| Crystal | Symmetry | Functional | Remark | Result |
|---|---|---|---|---|
| HoCr2Al20 | #227 | r2SCAN | - | elastic stiffness constant C11 164 GPa; elastic stiffness constant C12 56.9 GPa; elastic stiffness constant C44 60.2 GPa |
| Ca2CdSb2 | Pnma | r2SCAN+rVV10 | - | elastic stiffness constant C44 37.5 GPa; elastic stiffness constant C55 19.4 GPa; elastic stiffness constant C66 31.4 GPa |
| Rb2LiVCl6 | #12 | r2SCAN+U | - | elastic stiffness constant C44 5.9 GPa; elastic stiffness constant C55 6.7 GPa; elastic stiffness constant C66 12.7 GPa; elastic stiffness constant C15 1.1 GPa; elastic stiffness constant C25 -0.8 GPa; elastic stiffness constant C35 -0.7 GPa |
| Ca2ZnAsP | P21/m | r2SCAN | - | elastic stiffness constant C11 81.5 GPa; elastic stiffness constant C12 46.4 GPa; elastic stiffness constant C13 42.8 GPa; elastic stiffness constant C22 111 GPa; elastic stiffness constant C23 22.3 GPa; elastic stiffness constant C33 92.1 GPa |
| Ba2ZnSi2 | #12 | r2SCAN | - | elastic stiffness constant C11 58.1 GPa; elastic stiffness constant C12 26.6 GPa; elastic stiffness constant C13 20.9 GPa; elastic stiffness constant C22 66.2 GPa; elastic stiffness constant C23 12.8 GPa; elastic stiffness constant C33 83.2 GPa |
| Ni7ZnAs2 | I4/mmm | r2SCAN | - | elastic stiffness constant C11 234 GPa; elastic stiffness constant C12 137 GPa; elastic stiffness constant C13 161 GPa; elastic stiffness constant C33 219 GPa; elastic stiffness constant C44 91.5 GPa; elastic stiffness constant C66 78.1 GPa |
| Sc2Mg3Pt4 | C2/m | r2SCAN | - | elastic stiffness constant C44 37.9 GPa; elastic stiffness constant C55 43.3 GPa; elastic stiffness constant C66 72.0 GPa; elastic stiffness constant C15 21.5 GPa; elastic stiffness constant C25 -17.1 GPa; elastic stiffness constant C35 -20.5 GPa |
| BaSrGaGeN | #11 | r2SCAN+rVV10 | - | elastic stiffness constant C46 -0.6 GPa |
| InGa4Al | #12 | r2SCAN | elastically unstable | elastic stiffness constant C46 11.5 GPa |
| double perovskite Sr2SmSbO6 | - | r2SCAN | - | elastic stiffness constant C44 71.7 GPa; elastic stiffness constant C55 62.2 GPa; elastic stiffness constant C66 87.6 GPa; elastic stiffness constant C15 -0.9 GPa; elastic stiffness constant C25 8.3 GPa; elastic stiffness constant C35 -9.8 GPa |
| Mg4MnSe5 | #82 | r2SCAN+rVV10 | - | elastic stiffness constant C11 69.5 GPa; elastic stiffness constant C12 40.2 GPa; elastic stiffness constant C13 45.6 GPa; elastic stiffness constant C33 64.0 GPa; elastic stiffness constant C44 24.4 GPa; elastic stiffness constant C66 18.9 GPa |
| CaZnIn2 | #63 | r2SCAN | - | elastic stiffness constant C11 86.5 GPa; elastic stiffness constant C12 29.9 GPa; elastic stiffness constant C13 43.0 GPa; elastic stiffness constant C22 80.3 GPa; elastic stiffness constant C23 18.4 GPa; elastic stiffness constant C33 92.4 GPa |